Cs2AlH3F2 (Amm2); SevenNet-l3i5 (machine-learned potential); cell volume per atom: 22.4 Å^3/atom
SrPdPb3 (Fmm2); HSE06; calculated energy gap: 0.00 eV
Ba2GeO2Te2 (1 1 0) surface (P21/m), 9.3 Å slab; r²SCAN (remark: doubtful: it includes the strain energy of another functional's geometry); surface formation energy: 0.52 J/m²
ZrNbN (P4/nmm), (100) surface, 8.2 Å film; TM (remark: doubtful: it includes the strain energy of another functional's geometry); surface formation energy: 2.66 J/m²